First-principles data

Calculations on a substitutional Mo impurity at the Bi site (site 1 of 2) in La8SnBi4Te3 [R-3m] (substitution level 1/8) with PET-OMat-S (machine-learned potential) yield a substitutional energy of 5.03 eV. With DFT (PBEsol), we obtain for a substitutional Cd impurity at the As site in KAs4O6Br [P6/mmm] (substitution level 1/12) a substitutional energy of 2.30 eV. Calculations on a substitutional Ca impurity at the K site in Fr2KFeF6 [Fm-3m] (substitution level 1/4) with DFT (PBEsol) yield a substitutional energy of -2.41 eV. With DFT (PBEsol), we obtain for a substitutional Sn impurity at the Pd site in TiPd2 [I4/mmm] (substitution level 1/18) a substitutional energy of -0.52 eV. Calculations on a substitutional Sb impurity at the Sn site in Rh3BSn [I4/mcm] (substitution level 1/6) with PET-OMAD-S (machine-learned potential) yield a substitutional energy of 0.39 eV. With DFT (r2SCAN), we obtain for a substitutional Pb impurity at the Al site in Ti2Pd9Al [P4/mmm] (substitution level 1/4) a substitutional energy of 1.39 eV. Calculations on a substitutional Mn impurity at the Sb site in Y8Sb3Te4S [R-3m] (substitution level 1/6) with DFT (r2SCAN) (remark: doubtful) yield a substitutional energy of 4.46 eV. With DFT (PBEsol), we obtain for Al substituting for Ge in Cu2FeGeSe4 [Fmm2] (1 in 4) a substitutional energy of -1.30 eV. Calculations on a substitutional Ag impurity at the Na site in juangodoyite Na2CuC2O6 (substitution level 1/8) with DFT (r2SCAN) (remark: doubtful: it includes the strain energy of another functional's geometry) yield a substitutional energy of 3.41 eV. Calculations on a substitutional Lu impurity at the Sn site in L12 Ni3Sn [Pm-3m] (substitution level 1/8) with optB86b-vdW (remark: doubtful: it includes the strain energy of another functional's geometry) yield a substitutional energy of -0.43 eV. Calculations on Sn substituting for In in Zr3InC [Cmcm] (1 in 6) with DFT (PBEsol) yield a substitutional energy of -0.79 eV. Calculations on a substitutional Pd impurity at the Ni site in Sr2PtNiO6 [R-3] (substitution level 1/4) with DFT (PBEsol) yield a substitutional energy of 0.68 eV. With r²SCAN+SOC, we obtain for a substitutional Hg impurity at the Tl site in TlPdF3 [Pm-3m] (substitution level 1/8) (remark: doubtful) a substitutional energy of 1.94 eV. With DFT (r2SCAN), we obtain for Ga substituting for C in C [Fd-3m] (1 in 54) (remark: doubtful) a substitutional energy of 8.51 eV. With DFT (PBEsol), we obtain for Mg substituting for Pt in fluorite-type PtAl2 [Fm-3m] (1 in 8) a substitutional energy of 3.88 eV. Calculations on a substitutional Na impurity at the Hf site in 1T-HfTe2 [P-3m1] (substitution level 1/9) with optPBE-vdW yield a substitutional energy of 2.17 eV. With optPBE-vdW, we obtain for a substitutional W impurity at the Cd site in wurtzite CdS (substitution level 1/18) (remark: doubtful: it includes the strain energy of another functional's geometry) a substitutional energy of 3.84 eV. Calculations on a substitutional Ga impurity at the Cd site (site 1 of 3) in Cd3In2GeO8 [P1] (substitution level 1/6) with DFT (PBEsol) yield a substitutional energy of -1.95 eV. Calculations on Ca substituting for Sr in BaSr2Pd [Cmcm] (1 in 12) with MS1 (remark: doubtful: it includes the strain energy of another functional's geometry) yield a substitutional energy of -0.05 eV. With hybrid DFT (HSE06), we obtain for a substitutional S impurity at the Te site in Cd2SeTe [P3m1] (substitution level 1/9) (remark: doubtful: it includes the strain energy of another functional's geometry) a substitutional energy of -0.38 eV. Calculations on Sb substituting for Te in Sn2STe [Pmc21] (1 in 8) with DFT (PBEsol) (remark: doubtful: it relaxed to a cell whose proportions differ from the given one's by over 8%) yield a substitutional energy of 1.01 eV. With hybrid DFT (HSE06), we obtain for Cu substituting for Cd (site 2 of 2) in BeCd3O4 [Pmn21] (1 in 12) (remark: doubtful: it includes the strain energy of another functional's geometry) a substitutional energy of 1.24 eV. Calculations on a substitutional Si impurity at the Pt site in Cr3Si-type Mo3Pt (substitution level 1/8) with DFT (r2SCAN) yield a substitutional energy of -0.96 eV. Calculations on a substitutional Pd impurity at the Au site (next to 8 Au and 4 Cu) in Au4Cu [I4/mmm] (substitution level 1/20) with PET-OMAD-S (machine-learned potential) yield a substitutional energy of -0.32 eV.